First-principles data

formula; symmetry; system; functional; remark; formation energy [eV]
In2Pd9Y; P4/mmm, #123; neutral oxygen at an interstitial site (O_i), 24-atom cell, chemical potentials of the pure elements; HSE06; doubtful: it includes the strain energy of another functional's geometry; -0.29